Simulation summary

1. a-InGaZnO4 (low density, 4.75 g/cc), O atom (bonded to 1 Ga and 2 Zn; 3.81 Å from the defect) at interstitial H (charge -1; as a hydroxyl; nearest metals Zn at 2.5 Å, In at 2.6 Å, Zn at 2.6 Å, In at 3.0 Å and Zn at 3.0 Å): LAK on r²SCAN geometries (remark: such values missed their lab check; a learned potential made the glass; it may ionize in a larger cell; metals trap two of the electrons, and in HSE06 such forms are almost never as stable as charge +1) ¹⁷O quadrupolar coupling constant C_Q 4.77 MHz